Simulation summary

With PBE, we obtain for Sr2Cr3Ge2 [Pmma] an atomic volume of 22.9 Å^3/atom.
Calculations on Ti₆IrBi [Pm-3, cubic] (under an applied pressure of 1.5 GPa) with MGGAC yield a density of electronic states g(E) within roughly 0.2 eV on either side of the Fermi level of 0.947 states/eV per atom.
With SCAN, we obtain for Mg₂PbZnSe₄ [Pm, monoclinic] a ΔEf of -0.94 eV atom⁻¹.
With PET-OMAD-S (machine-learned potential), we obtain for Nb₅S₂ [I4/mmm, tetragonal] (remark: doubtful: it includes the strain energy of another functional's geometry) a ΔEf of -0.64 eV atom⁻¹.
Calculations on Cr5Ga2C3 [R-3m] (at 4 GPa) with PET-OMat-S (machine-learned potential) yield an atomic volume of 10.5 Å^3/atom.
With HSE06, we obtain for LiHfRhPb [F-43m, cubic] a ΔEf of -0.65 eV atom⁻¹.
Calculations on La₂CuP₂O [C2/m, monoclinic] with WC (remark: doubtful: it includes the strain energy of another functional's geometry) yield a ΔEf of -1.78 eV atom⁻¹.
Calculations on InAl4N2P3 [R3m] (+2% biaxial strain in the (0001) plane, other dimensions held) with PBEsol yield a computed energy band gap of 0.00 eV.
With PET-OMat-S (machine-learned potential), we obtain for VCu₈ [I4/mmm, tetragonal] an elastic modulus C44 of 76.43 GPa, a VRH Poisson's ratio of 0.358, a longitudinal sound velocity vl (polycrystalline) of 4.795 km/s, a transverse sound velocity vt of the polycrystalline aggregate of 2.253 km/s and an elastic-constant Debye temperature TD of 328.4 K.
Calculations on ordered Nb₀.₃Ta₀.₇ [C2/m, monoclinic] with r2SCAN yield a density of electronic states g(E) within roughly 0.2 eV on either side of the Fermi level of 1.365 states/eV per atom.
Calculations on K₃Tl₃H₄F₂ [C2, monoclinic] (using the Cs₃K₃H₄F₂ cell parameters) with LDA yield an effective mass of electrons of 0.61 m₀.
Calculations on Ca₃Cu₃As₂Sb [P-62m, hexagonal] with MACE-MPA-0 (machine-learned potential) yield a bulk modulus of 62 GPa.
Calculations on PdIn [P6/mmm, hexagonal] with HSE06 yield a bulk modulus of 106 GPa.
With DD-r²SCANH, we obtain for C₂H₆Br₂SSe [P2₁/c, monoclinic] a computed min. direct gap of 4.255 eV.
Calculations on CaLi4P2 [R-3m] with PBEsol yield a computed min. direct gap of 2.014 eV.
Calculations on NaHg₂InS₄ [Cm, monoclinic] with HSE06 yield a strong-absorption onset (α = 10 μm⁻¹) of 2.570 eV, a R(589 nm) of 19.79 %, a refractive index n (λ = 589 nm) of 2.554, an extinction coefficient k at 589 nm of 0.324, a refractive index n (λ = 193 nm) of 2.212 and an extinction coefficient k at 193 nm of 0.921.